First-principles data

HSE06 predicts that Sb2O2Se (space group Pnnm) has a computed minimum direct band gap of 1.66 eV, a crystallographic density D_x of 6.57 g cm⁻³ and a signed distance to the hull of all other phases (positive above) of 156 meV per atom.
HSE06 predicts that tetragonal double perovskite Sr₂CdWO₆ (space group I4/m) has a computed minimum direct band gap of 4.64 eV and a computed band gap including spin-orbit coupling of 4.57 eV.